Within r2SCAN-L, SrGe3Te4 (space group Pm) (same cell size and shape as BaGe3Te4) is found to have a median optical transition energy of 2.722 eV.